First-principles data

According to PBEsol, MgAs2S6 (C2/m) has an average of the 5 shortest interatomic distances from the As site of 2.520 Å.
At the r2SCAN level, SrAs2O6 (C2/m) shows an average of the 5 shortest interatomic distances from the As site of 1.838 Å.
According to r2SCAN, K2AsBr5 (C2) has an average of the 5 shortest interatomic distances from the As site of 2.606 Å.